{"formula": "Hf₂Pt₉Bi", "sg": "No. 123", "case": "neutral Pt on the Hf site (Pt_Hf), 24-atom simulation cell", "xc": "DFT (r2SCAN)", "mean radial shift ⟨Δr⟩ of the defect's first neighbours (negative if inward) [Å]": 0.008, "displacement d_max of the most displaced host atom [Å]": 0.224}
{"formula": "Zr₂Cu₂GeSiSb₂", "sg": "No. 115", "case": "neutral Cu on the Zr site (Cu_Zr), 32-atom simulation cell", "xc": "DFT (r2SCAN)", "mean radial shift ⟨Δr⟩ of the defect's first neighbours (negative if inward) [Å]": 0.001, "displacement d_max of the most displaced host atom [Å]": 0.115}
{"formula": "WCo₂Pt", "sg": "No. 119", "case": "neutral W-site vacancy (V_W), 36-atom simulation cell", "xc": "DFT (r2SCAN)", "mean radial shift ⟨Δr⟩ of the defect's first neighbours (negative if inward) [Å]": -0.006, "displacement d_max of the most displaced host atom [Å]": 0.035}
{"formula": "Ta₅GaB₂", "sg": "No. 69", "case": "neutral Ga on the Ta site (Ga_Ta) (3-fold site), 32-atom simulation cell", "xc": "DFT (r2SCAN)", "mean radial shift ⟨Δr⟩ of the defect's first neighbours (negative if inward) [Å]": 0.058, "displacement d_max of the most displaced host atom [Å]": 0.155}